compound & case & functional & remark & monolayer thickness (top atom of the uncoated surface to top atom of the molecules, excluding H) [Å] \\
\hline
bare (100) surface of TiN & ordered monolayer of the amine C12H27N (R-NH2 → RNH2*, R = dodecyl), Γ = 4.48 molecules nm⁻², 2/cell & rev-vdW-DF2 & this kind of calculation missed its lab check & 14.4 \\
bare Au(111) & ordered monolayer of the carboxylic acid C5H10O2 (R-COOH → RCOO* + ½ H2, R = butyl), 3.92 molecules per nm², 2 per cell & rev-vdW-DF2 & this kind of calculation missed its lab check; without the herringbone reconstruction & 5.8 \\
bare W(110) & ordered monolayer of the thiol C4H10S (R-SH → RS* + ½ H2, R = butyl), 3.54 molecules per nm², 1 per cell & rev-vdW-DF2 & this kind of calculation missed its lab check & 5.2 \\
bare (10-10) surface of GaN & ordered monolayer of the thiol C18H38S (R-SH → RS* + H*, R = octadecyl, H* on a surface anion), Γ = 3.04 molecules nm⁻², 1/cell & rev-vdW-DF2 & this kind of calculation missed its lab check & 14.1 \\